Y₃AuAl₂ (P4/mmm, tetragonal), Au-197 Mossbauer data by DFT-r2SCAN => quadrupole splitting ΔEQ of Au -0.13 mm/s
Hg₂P₂O₇·2H₂O (P-1, triclinic), vacant H site, site 2i at 0.42 0.96 0.25 by r2SCAN with HSE06 band edges => (0/-) defect level above the top of the valence band 1.75 eV, (0/-) defect level below the bottom of the conduction band 2.02 eV
MgAgIn₁₄ (P4/mmm, tetragonal) by DFT-r2SCAN => E_hull 40 meV/atom
CuIrS₄ (P2₁/c, monoclinic) by DFT-r2SCAN => Ir quadrupolar coupling magnitude 109 MHz, highest NQR transition frequency for Ir 60.8 MHz
BaAgScSe2S (Cmcm) by HSE06 + spin-orbit coupling => intrinsic Seebeck coefficient at 900 K with DOS scattering -9 μV/K
LaMg3Bi3 (R-3), interstitial H by DD-RSH-CAM => (0/-) defect level above the top of the valence band 0.01 eV, (0/-) defect level below the bottom of the conduction band 0.92 eV
NaSO₂ (P2/c, monoclinic) by r2SCAN shifted to the HSE06 gap => Abbe number Vd 11
HfTaMnFe (P4mm) by DFT-r2SCAN => antiferromagnetic ordering temperature 299 K, magnetic transition temperature (MFA) 378 K, spin-wave bandwidth 305 meV, spin-wave velocity along the fastest direction 35 km s⁻¹, smallest spin wave velocity 18 km s⁻¹
MgMnP (P4/nmm) by r2SCAN + spin-orbit coupling => orbital magnetic moment of manganese with spins along [0 −0.22 1] 0.018 μ_B, orbital moment μL of Mn for spins parallel to the a axis 0.014 μ_B
V₆MnNi (P4/mmm, tetragonal) by r2SCAN + spin-orbit coupling => Mn orbital moment for magnetization along the c axis 0.004 μ_B, Ni orbital moment for magnetization along the c axis 0.010 μ_B, orbital moment μL of Mn for spins parallel to the a axis 0.005 μ_B, orbital moment μL of Ni for spins parallel to the a axis 0.014 μ_B
Sr2LaMg2In2 (R-3m) by DFT-r2SCAN => La quadrupolar coupling magnitude 2.96 MHz, highest NQR transition frequency for La 0.635 MHz, electric field gradient (EFG) Vzz at magnesium nuclei 2.22 ×10²¹ V/m², ηQ(Mg) 0.00, Mg quadrupolar coupling magnitude 10.7 MHz, highest NQR transition frequency for Mg 3.21 MHz
TlFeOsO₆ (P312, trigonal) by r2SCAN+U => Os quadrupolar coupling magnitude 0.985 MHz, highest NQR transition frequency for Os 0.492 MHz